Simulation summary

We ran r2SCAN+U on tetragonal scheelite BiVO4 and found that its calculated minimum direct band gap is 2.52 eV.
When Rb3ReO5 in P-1 is calculated with r2SCAN0, the calculated minimum direct band gap is 5.48 eV, the ρ_calc is 4.56 g cm⁻³ and the E_hull (compound itself excluded from the hull) is 35 meV per atom.
When the lithium holmium sulfide LiHoS2 in P-421m is calculated with HSE06 hybrid DFT (remark: 4f levels left out), the calculated minimum direct band gap is 3.19 eV.
We ran HSE06 hybrid DFT on the silver copper palladium oxide AgCu3Pd2O6 in Pmna and found that its calculated minimum direct band gap is 1.70 eV.